{"compound": "La2TeS", "space_group": "R-3m", "method": "r2SCAN+rVV10", "formation energy [eV per atom]": -2.2}
{"compound": "Sr2VO4", "space_group": "Pna21", "method": "r2SCAN+U", "elastic tensor component C44 [GPa]": 44.2, "elastic tensor component C55 [GPa]": 33.4, "elastic tensor component C66 [GPa]": 35.0}
{"compound": "MgIr2Zn3", "space_group": "Cmmm", "method": "DFT-r2SCAN", "minimum Ir–Zn interatomic distance [angstrom]": 2.52, "minimum Mg–Zn interatomic distance [angstrom]": 2.62}
{"compound": "TlOsF6", "space_group": "R-3m", "method": "DFT-r2SCAN", "m_h (∥ ab) [mₑ]": 9.3, "effective mass of holes in the c direction [mₑ]": 46}
{"compound": "V12RhSi3", "space_group": "Pmmm", "method": "DFT-r2SCAN", "average V Bader charge [e]": 0.53, "average Rh Bader charge [e]": -1.98, "average Si Bader charge [e]": -1.48}
{"compound": "PtRu2O6", "space_group": "P-3m1", "method": "DFT-r2SCAN", "mean Pt Bader volume [Å^3]": 12.8, "mean Ru Bader volume [Å^3]": 10.4, "mean O Bader volume [Å^3]": 11.0}
{"compound": "C8H6N6O5", "space_group": "P-1", "method": "r2SCAN+rVV10", "elastic tensor component C45 [GPa]": 1.5, "elastic tensor component C46 [GPa]": 0.9, "elastic tensor component C56 [GPa]": 2.5}
{"compound": "NaHg2O2I", "space_group": "P6222", "method": "DFT-r2SCAN", "average Na Bader charge [e]": 0.89, "average Hg Bader charge [e]": 0.84, "average O Bader charge [e]": -1.03, "average I Bader charge [e]": -0.53}
{"compound": "MgCrRh2", "space_group": "P4/mmm", "method": "DFT-r2SCAN", "elastic shear modulus [GPa]": 76.9, "Young's modulus [GPa]": 198, "Poisson ratio": 0.29, "crystal density [g cm⁻³]": 8.25, "B [GPa]": 155, "universal anisotropy index A^U": 0.80}
{"compound": "CsPuBr6", "space_group": "R-3m", "method": "r2SCAN+rVV10", "calculated VBM–CBM gap [eV]": 0.4}
{"compound": "RbTa(AsO4)2", "space_group": "C2/m", "method": "DFT-r2SCAN", "density of states effective mass for electrons [mₑ]": 1.7, "N_c at 300 K [cm^-3]": 5.5e+19, "spacing of the two lowest CBs [eV]": 0.75, "hole eff. mass [mₑ]": 4.9, "density of states effective mass of holes [mₑ]": 6.8, "300 K effective density of valence-band states N_V [cm^-3]": 4.5e+20}
{"compound": "Cu4HfTe4", "space_group": "I-42m", "method": "r2SCAN+rVV10", "elastic tensor component C11 [GPa]": 86.0, "elastic tensor component C12 [GPa]": 43.3, "elastic tensor component C13 [GPa]": 46.1, "elastic tensor component C33 [GPa]": 97.1, "elastic tensor component C44 [GPa]": 33.3, "elastic tensor component C66 [GPa]": 40.3}